adlayer of NiCp on Ni/Si-terminated NiSi(010) (axes b < a < c), 1.16 nm² surface supercell by RPBE//rev-vdW-DF2 (remark: not checked against measurements) -> E_f per adsorbate at 0.9 nm⁻² (average, referenced to Ni(s), CH4(g) and H2(g)) 5.57 eV, E_f per adsorbate at 1.7 nm⁻² (average, referenced to Ni(s), CH4(g) and H2(g)) 5.66 eV, E_f per adsorbate at 2.6 nm⁻² (average, referenced to Ni(s), CH4(g) and H2(g)) 5.76 eV
a rearranged form of bare C54-TiSi2(001), after adsorbing 3.8 H per nm², 1.57 nm² cell by r²SCAN+rVV10 (remark: from a provisional projection) -> mean H-Ti ICOHP (added H bonded to 1 Si and 1 Ti) -1.26 eV, mean H-Ti bond order ICOBI (added H bonded to 1 Si and 1 Ti) 0.21, mean H-Si ICOHP (added H bonded to 1 Si and 1 Ti) -4.49 eV, mean H-Si bond order ICOBI (added H bonded to 1 Si and 1 Ti) 0.59
acid dissociation [Zn(C2H7NO)(H2O)4]²⁺ ⇌ [Zn(C2H7NO)(OH)(H2O)]⁺ + 2 H2O + H⁺ in water, ligand, in any protonation state: ethanolamine by LC-ωPBE-D3(BJ)/SMD//B3LYP-D4 with no outer waters and a literature proton hydration energy (remark: the same calculation in ωB97M-V/SMD missed its lab check; the method's mean absolute error on like measurements is 4.1 log units) -> acid dissociation exponent at 25 °C 8.1
reaction Ni(iPr-amd)2* + H* → Ni(iPr-amd)* + HiPr-amd* on Al/Ni-terminated NiAl(110), HiPr-amd: N,N'-diisopropylacetamidine, iPr-amd: N,N'-diisopropylacetamidinate by harmonic transition-state theory on rev-vdW-DF2 (remark: this method missed its lab check on barriers; the saddle is only one stage's, and another may be higher; DFT didn't follow the whole path) -> lg(kf/s⁻¹) at 200 °C, site-normalised, unit coverages 7.7, lg(kf/s⁻¹) at 300 °C, site-normalised, unit coverages 8.6, lg(kf/s⁻¹) at 400 °C, site-normalised, unit coverages 9.2, log10 kb (s⁻¹ per site, unit coverages) at 300 °C -2.6